Computed values

| formula | case | theory | new Si-Ge bond length in the product [Å] | new N-Ge bond length in the product [Å] |
|---|---|---|---|---|
| unpassivated Ge(100) p(2×2) surface with buckled dimers | reaction SiH2(NEt2)2 → SiH2(NEt2)* + NEt2* (dissociative adsorption), lateral cell area of 1.28 nm² | r²SCAN+rVV10 | 2.41 | 1.88 |